First-principles data

Task: estimate the r2SCAN result for an O atom (bonded to 2 In and 2 Zn; 3.68 Å from the defect) at an O vacancy holding one H (charge +1; as H on metal; the missing O was bonded to 2 In, 1 Ga and 1 Zn; nearest metals Zn at 2.1 Å, Ga at 2.2 Å, In at 2.6 Å, In at 2.7 Å and Ga at 3.3 Å) in low-density amorphous structure of InGaZnO4 at 4.75 grams per cubic centimetre (remark: such values missed their lab check; a learned potential made the glass).
Answer: oxygen-17 quadrupolar coupling C_Q 2.39 MHz and asymmetry parameter η of the electric field gradient tensor 0.56